Calculated properties

Within DFT-HSE06, WMo$_2$O$_8$ in P-3m1, No. 164 ((0001) in-plane biaxial strain of +3%) is found to have a computed E$_{gap}$ of 0.00 eV.